Simulation summary

21R-SiC (R3m), S substituting for C (site 6 of 7), 4.76% S by DFT (PBEsol) (remark: doubtful: the cell isn't fully relaxed) → total magnetization of the cell 0.202 μB, largest on-site spin moment 0.006 μB